Computed values

Q: What does PBEsol give for a sheet of PdNb2S3Se3?
A: The DOS near EF (about ±0.4 eV) is 0.185 states/eV per atom.

Q: What does PBE give for a Zn(Ni) center (site 3 of 3) in PdNi3Si4 in Pm, no. 6 (16.7% Zn-doped)?
A: The DOS near EF (about ±0.4 eV) is 0.331 states/eV per atom.

Q: What does PBE give for a neutral Mo vacancy in WMo in Cmmm (32-atom cell)?
A: The DOS near EF (about ±0.4 eV) is 0.556 states/eV per atom.

Q: What does revPBE give for W substituting for Mo (site 1 of 2) in MoN in P63/mmc (25% W)?
A: The DOS near EF (about ±0.4 eV) is 0.386 states/eV per atom.

Task: estimate the PBEsol result for an Ag(Pt) center in orthorhombic platinum monosilicide (6.25% Ag-doped).
Answer: DOS near EF (about ±0.4 eV) 0.257 states/eV per atom

Task: estimate the PBEsol result for a N(C) center (site 1 of 2) in Si7C4Ge3 in Imm2, no. 44 (25% N-doped).
Answer: DOS near EF (about ±0.4 eV) 0.219 states/eV per atom

Task: estimate the PBE result for a neutral Ni(Pd) center in PdNiP in P31m, no. 157 (simulation box of 27 atoms).
Answer: DOS near EF (about ±0.4 eV) 0.543 states/eV per atom

Q: What does r²SCAN+D4 give for a neutral O(i) center in rock-salt indium mononitride (simulation box of 32 atoms)?
A: The DOS near EF (about ±0.4 eV) is 0.005 states/eV per atom.

Task: estimate the PBE result for a neutral Ta(V) center in Ti2TaVSi4 in Pmm2, no. 25 (simulation box of 32 atoms).
Answer: DOS near EF (about ±0.4 eV) 0.558 states/eV per atom

Q: What does PBE give for HfZrNbN3 in C2?
A: The DOS near EF (about ±0.4 eV) is 0.343 states/eV per atom.

Q: What does LDA give for Pt2CdZn in P4/mmm, no. 123?
A: The DOS near EF (about ±0.4 eV) is 0.235 states/eV per atom.

Q: What does LDA give for Hf substituting for Sc in YSc2N3 in P-3m1 (1 in 8)?
A: The DOS near EF (about ±0.4 eV) is 0.083 states/eV per atom.

Task: estimate the PBE+D3(BJ) result for a neutral V(S) center (next to 3 Nb) in HfNbS4 in P-3m1, no. 164 (simulation box of 24 atoms).
Answer: DOS near EF (about ±0.4 eV) 0.320 states/eV per atom

Q: What does WC give for a neutral V(Au) center in YAuSn in P63mc, no. 186 (simulation box of 36 atoms)?
A: The DOS near EF (about ±0.4 eV) is 0.196 states/eV per atom.

Task: estimate the LDA result for Mo6C5 in C2/m, no. 12.
Answer: DOS near EF (about ±0.4 eV) 0.579 states/eV per atom

Task: estimate the PBEsol result for a neutral In(Li) center in InLiO in P4/mmm, no. 123 (simulation box of 24 atoms).
Answer: DOS near EF (about ±0.4 eV) 0.153 states/eV per atom

Q: What does PBEsol give for Zr3TiN4 in P4/mmm?
A: The DOS near EF (about ±0.4 eV) is 0.371 states/eV per atom.

Q: What does SCAN give for CoNiSi4 in R-3m, no. 166?
A: The DOS near EF (about ±0.4 eV) is 0.170 states/eV per atom.

Task: estimate the PBE+D3(BJ) result for Al2B2PN3 in Imm2, no. 44.
Answer: DOS near EF (about ±0.4 eV) 0.077 states/eV per atom

Task: estimate the PBE result for a neutral Na(Pd) center in NaPd3O4 in Pm-3n, no. 223 (simulation box of 32 atoms) (remark: doubtful).
Answer: DOS near EF (about ±0.4 eV) 0.576 states/eV per atom

Q: What does PBEsol give for a neutral Ni(Be) center in Be4NiSi in F-43m, no. 216 (simulation box of 24 atoms) (remark: doubtful)?
A: The DOS near EF (about ±0.4 eV) is 0.247 states/eV per atom.

Task: estimate the rev-vdW-DF2 result for a neutral Ru-on-Ir antisite (next to 7 Al and 1 Ru) in MoRu2Ir2Al4 in P3m1 (36-atom cell).
Answer: DOS near EF (about ±0.4 eV) 0.740 states/eV per atom

Q: What does r2SCAN give for Cu3Sn in P63/mmc, no. 194?
A: The DOS near EF (about ±0.4 eV) is 0.253 states/eV per atom.

Q: What does PBE give for a neutral V(Ti) center in titanium(III) nitride (TiN) in I4/mmm, no. 139 (biaxial ε∥ = +3% on (001), 32 atoms/cell)?
A: The DOS near EF (about ±0.4 eV) is 0.449 states/eV per atom.